DFT results

Within r2SCAN, rhombohedral KBiSSe(112̄0) (space group R3m, No. 160) (t_film = 10.4 Å) is found to have a surface energy γ of 0.44 J/m^2.
Within v2-sregTM, cubic YScIrNi(1 1 0) (space group F4̄3m, No. 216) (t_film = 9.2 Å) is found to have a DOS within ~0.2 eV of EF of 0.608 states/eV per atom.
Bismuth at the tin position (Bi_Sn) in monoclinic Ba₂CaSnSe₄ (space group P2/m, No. 10) (1 out of 4) was studied in r²SCAN+D3(BJ) (remark: doubtful: it includes the strain energy of another functional's geometry), where its substitution energy equals 1.15 eV.
Within vdW-DF, an ultrathin sheet of orthorhombic PbO (space group Pnma, No. 62) (4L) is found to have a conduction band minimum below the vacuum level of 2.47 eV.
Within HSE06, monoclinic Mo₂Rh₂Pt₅(1 0 0) (space group C2/m, No. 12) (t_film = 16.5 Å) is found to have a calculated E_gap of 0.00 eV.
Within r²SCAN+D3(BJ), indium at the cadmium position (In_Cd) (site 2 of 3) in monoclinic Cd₃Zn₂S₅ (space group Cm, No. 8) (1 out of 9) is found to have a substitution energy of 1.09 eV.
Within r2SCAN, nickel at the copper position (Ni_Cu) in orthorhombic CuAlSnSe₄ (space group Imma, No. 74) (1 out of 4) (remark: doubtful: the moment doesn't fit the electron count, so bands are partly filled on this k-mesh) is found to have a total spin magnetic moment of the cell of 1.207 μ_B and a largest local spin magnetic moment μ_spin of 1.043 μ_B.
infinite-layer SrCuO2 (space group P4/mmm) was studied in LAK, where its DOS within ~0.4 eV of EF equals 0.191 states/eV per atom.